Q: What does r2SCAN+rVV10 give for NiCrTe₄ (space group P2/m)?
A: The barrier to sliding is 5.60 meV/Å² and the barrier to sliding, at the harder gap if there are two is 5.60 meV/Å².

Q: What does RPBE give for the (001) face of Sc₄O₅ (space group I4/m)?
A: The adsorption energy of H by RPBE is -0.44 eV.

Task: estimate the r2SCAN result for LaIn₂ (space group Imma).
Answer: net magnetic moment 0.13 μB per atom

Q: What does DD-r2SCANH with spin-orbit coupling give for SrSc₂S₄ (space group Pnma)?
A: The excess of the least direct gap over the band gap by DD-r2SCANH is 0.00 eV.

Task: estimate the r2SCAN result for the (311) surface of Ho2Al3 (space group Fdd2).
Answer: surface energy 1.38 J/m²

Task: estimate the PBEsol result for AlB2-type ZrB2 (space group P6/mmm).
Answer: net magnetic moment 0.00 μB per atom

Task: estimate the r2SCAN+rVV10 result for stannite-type CuZn₂GaS₄.
Answer: density 4.32 g/cm³, energy above competing phases 3 meV/atom and cohesive energy 3.69 eV/atom

Q: What does r2SCAN give for AuSi15C16 (space group Cm)?
A: The volume is 10.6 Å³ per atom.

Q: What does r2SCAN+rVV10 give for RbHoP₂O₇ (space group P2₁/c)?
A: The formation energy is -2.96 eV per atom.

Q: What does PBEsol give for the (311) face of τ-Hf₂Ni₂₁B₆ (no spin)?
A: The surface energy is 2.83 J/m².

Q: What does r2SCAN give for Zn2SnGeN4 (space group Pc)?
A: The density is 6.34 g/cm³, the energy above competing phases is 5 meV/atom and the cohesive energy is 3.86 eV/atom.

Task: estimate the r2SCAN+rVV10 result for Ag₂CuGeSe₄ (space group I4̄2m).
Answer: density 5.90 g/cm³, energy above competing phases 42 meV/atom, cohesive energy 3.36 eV/atom and states at Fermi level 0.57 per eV per atom

Q: What does r2SCAN give for SrCaAu2 (space group Pmma)?
A: The shear modulus is 19 GPa and the Young's modulus is 51 GPa.

Task: estimate the r2SCAN+rVV10 result for Na2AgGdBr6 (space group C2) (remark: the magnetic order is undecided).
Answer: net magnetic moment 0.70 μB per atom

Q: What does HSE06 give for LiCaN (space group Pnma)?
A: The theoretical band gap is 2.43 eV.

Task: estimate the r2SCAN+rVV10 result for Cs₃As₂Br₉ (space group P3̄m1).
Answer: shear modulus 10 GPa and Young's modulus 26 GPa